At the r²SCAN level, a (001) slab of NdFe2Si2 in I4/mmm, tetragonal (outermost layer Si, subsurface 2 Fe and, on the other side, outermost layer Nd, subsurface Si) shows an average surface formation energy of 1.79 J/m² and an isotropic part of the mean tensile surface stress of 0.5 N/m.

At the r²SCAN level, the (001) surface of PrPd2Si2 in I4/mmm (ending in Pr over Si and, on the other side, ending in Si over 2 Pd) shows an average surface formation energy of 1.62 J/m² and an isotropic part of the mean tensile surface stress of 0.5 N/m.

According to r²SCAN, the (001) surface of Mg5Rh in C2/m (ending in Mg over Mg and Mg and, on the other side, ending in Mg over Mg and Rh) has an average surface formation energy of 0.79 J/m² and an isotropic part of the mean tensile surface stress of 1.1 N/m.

According to r²SCAN, a (101) slab of LiGe in I41/a, tetragonal (outermost layer half a plane of Li, subsurface Ge and 2 Li and, on the other side, outermost layer half a plane of Li, subsurface Li, Ge and Ge) has an average surface formation energy of 0.69 J/m² and an isotropic part of the mean tensile surface stress of 0.6 N/m.